[DFT-r2SCAN] thoreaulite (SnTa2O6): volumetric mass density = 8.19 g/cc, energy relative to the most stable decomposition products = -31 meV/atom, E_coh = 6.73 eV per atom
[r2SCAN+rVV10] MnPt2AsF3 (P4/nmm): volumetric mass density = 7.76 g/cc, energy relative to the most stable decomposition products = 321 meV/atom, E_coh = 4.51 eV per atom, density of states at the Fermi energy = 0.24 per eV per atom
[DFT-r2SCAN] HfRu3 intermetallic (Pm-3m): volumetric mass density = 13.25 g/cc, energy relative to the most stable decomposition products = 235 meV/atom, E_coh = 6.51 eV per atom, density of states at the Fermi energy = 0.99 per eV per atom
[DFT-r2SCAN] Li13Ti15C135 (lithium titanium carbide) (Cmmm): volumetric mass density = 2.67 g/cc, density of states at the Fermi energy = 0.14 per eV per atom
[DFT-r2SCAN] chalcopyrite-type BeSiP2: volumetric mass density = 2.46 g/cc, energy relative to the most stable decomposition products = -153 meV/atom, E_coh = 4.26 eV per atom
[r2SCAN+rVV10] Ta2O4Se (I4_1/amd), no spin: volumetric mass density = 8.50 g/cc, E_coh = 7.07 eV per atom
[DFT-r2SCAN] Ti3NbAs2 (titanium niobium arsenide) (Pmc2_1): volumetric mass density = 6.66 g/cc, E_coh = 5.26 eV per atom, density of states at the Fermi energy = 0.427 per eV per atom
[r2SCAN+rVV10] TiCoZnSb2 (titanium cobalt zinc antimonide) (Pm): volumetric mass density = 6.93 g/cc, energy relative to the most stable decomposition products = 46 meV/atom, E_coh = 3.81 eV per atom, density of states at the Fermi energy = 0.08 per eV per atom